MS-B86bl predicts that intermetallic V3W (space group Cmcm, no. 63) has an electronic DOS in a window of about ±0.2 eV centered on the Fermi energy of 1.337 states/eV per atom.
DFT-PBEsol gives Cd2Cu4SiGeS8 (space group Pm, no. 6) a vL (polycrystal) of 5.163 km s⁻¹, a transverse acoustic velocity vT in polycrystalline form of 2.564 km s⁻¹ and a ΘD (elastic) of 321.1 K.